Calculated properties

Crystal & Space group & Case & Functional & Density of electronic states g(E) within roughly 0.2 eV on either side of the Fermi level [states/eV per atom] \\
\hline
V5Ru2Fe & I4/mmm & (100) surface, 6.2 Å film & PBEsol & 1.154 \\